When OsTl2 in I4/mmm is calculated with PBEsol, the electronic density of states near the Fermi level (within about 0.2 eV) is 0.993 states/eV per atom and the average band velocity magnitude at E_F is 2.991 10⁵ m/s.